Calculated properties

* C$_7$H$_8$BrNO (space group P-1): HSE computed direct gap E$_g$^dir 4.40 eV, computed electronic band gap E$_g$ with SOC included 4.35 eV
* Al1 Cr6 Ge1 (space group Pm-3): r²SCAN magnetization M 0.00 μ_B/atom
* Bi1 F6 In1 (space group R-3): r²SCAN E$_{form}$ -2.66 eV/atom
* Cl2 Mg2 Ni1 O6 Se2 (space group C2/m): HSE computed direct gap E$_g$^dir 4.38 eV
* Sr2Pd3Sn4Bi (space group P-4m2): r²SCAN ħω_p 3.76 eV, rms Fermi velocity ⟨v_F²⟩^(1/2) 6.03 ×10⁵ m/s, product of resistivity and mean free path 23.0 ×10⁻¹⁶ Ω m², minimum plasma frequency 2.49 eV, largest principal plasma frequency 4.25 eV, ρλ along the most favorable axis 18.4 ×10⁻¹⁶ Ω m²
* WFe2Pt (space group P4/mmm): r²SCAN mean net atomic charge of W from Bader analysis 0.64 e, mean net atomic charge of Fe from Bader analysis 0.29 e, mean net atomic charge of Pt from Bader analysis -1.23 e
* Ag1 Ba4 Mg3 (space group P4/mmm): r²SCAN modulus of rigidity 10.7 GPa, modulus of elasticity 26.8 GPa, Poisson's ratio σ 0.26, ρ 3.80 g/cm3, bulk modulus (K) 18.2 GPa, universal anisotropy index (5G_V/G$_R$ + K$_V$/K$_R$ − 6) 0.72
* C24H18Cl4N2O8 (space group P-1): r2SCAN+rVV10 B/G 2.52, longitudinal elastic wave velocity (v$_l$) 3.96 km s⁻¹, transverse acoustic velocity 2.02 km s⁻¹, average elastic wave velocity v$_m$ 2.26 km s⁻¹, T$_D$ 310 K, amorphous limit of the lattice thermal conductivity 0.94 W/m·K